Simulation summary

Q: What does G₀W₀@r2SCAN give for HfZr2C3 [P-3m1] (start: r²SCAN)?
A: The Fermi-level renormalisation factor Z from single-shot GW on r²SCAN is 0.74, the Fermi-level band narrowing in r2SCAN-based single-shot GW is -1 % and the occupied band width W_occ (G0W0 starting from r²SCAN) is 5.60 eV.